First-principles data

| formula | symmetry | system | functional | remark | result |
|---|---|---|---|---|---|
| ordered Cs0.75K0.25H | Pm-3m | - | DFT-PBEsol | - | hole effective mass (harmonic mean over directions) 0.560 m₀; G_VRH 7.95 GPa; VRH Young's modulus 19.25 GPa; highest Γ-point phonon frequency of the simulation cell 551.4 cm⁻¹; Hill-averaged Poisson ratio 0.210; aggregate compressional wave velocity V_P 2.621 km s⁻¹ |
| Mg3S2Se | I-4m2 | - | mBJ | doubtful | hole effective mass (harmonic mean over directions) 1.242 m₀ |
| 1T-tin disulfide | - | - | DFT (LDA) | - | hole effective mass (harmonic mean over directions) 0.646 m₀ |
| antimony thiophosphate (SbPS4) | I-4 | - | DFT-PBEsol | - | hole effective mass (harmonic mean over directions) 0.530 m₀ |
| KBiS2 | R-3m | on the lattice of TlBiS2 | DFT (LDA) | doubtful | hole effective mass (harmonic mean over directions) 1.648 m₀ |
| ordered AlAs0.5Sb0.5 | P-4m2 | P = 4 GPa | RPBE | - | hole effective mass (harmonic mean over directions) 0.224 m₀ |
| barium fluoride (BaF2) | Fm-3m | lattice parameters set to PbF2 values | DFT-PBE | - | hole effective mass (harmonic mean over directions) 3.194 m₀ |
| c-boron nitride | - | +0.5% equibiaxial strain in (111) | WC | - | hole effective mass (harmonic mean over directions) 0.525 m₀ |
| La2O2Se | P-3m1 | +2.25% uniaxial strain along [0001] | DFT-PBEsol | - | hole effective mass (harmonic mean over directions) 0.879 m₀; energy relative to the unstrained structure 3.905 meV atom⁻¹; uniaxial stress (+ tensile, − compressive) 2.856 GPa |
| MgHgSeTe | R3m | - | DFT-PBE | doubtful: the gap is so narrow that the bands may be inverted | hole effective mass (harmonic mean over directions) 0.076 m₀ |
| calcite (calcium carbonate) | - | - | AM05 | - | hole effective mass (harmonic mean over directions) 2.458 m₀ |
| rock-salt NaF | Fm-3m | at 4.5 GPa | mBJ | doubtful | hole effective mass (harmonic mean over directions) 3.972 m₀ |